Simulation summary

Task: estimate the r2SCAN+rVV10 result for a film of CoPt(101) [P4/mmm] on TaNi3(010) [Pmmn].
Answer: work of separation 4.74 J/m², shortest distance across 2.34 Å and contact potential 0.65 eV